Simulation summary

[r2SCAN+rVV10] ScF3(100) (6-fold coordinated site), ligand transfer F* + Si(CH3)4 → CH3* + SiF(CH3)3, which hands CH3 to a top Sc atom (originally bonded to 6 F), cell area 1.62 nm²: length of the new C-Sc bond in the product = 2.35 Å